First-principles data

[r2SCAN] amorphous indium gallium zinc oxide with an atomic ratio of In:Ga:Zn = 3:2:1, 13 O atoms (those within 4 Å of the defect) at an O vacancy (charge 0; the missing O was bonded to 3 In and 1 Zn; nearest metals In at 1.9 Å, Zn at 1.9 Å, In at 2.1 Å, In at 3.2 Å and Zn at 3.5 Å) (remark: not checked against measurements; a learned potential made the glass; it may ionize in a larger cell): average O 1s XPS binding-energy shift (initial-state approximation, referenced to the same atoms without the defect) = 0.01 eV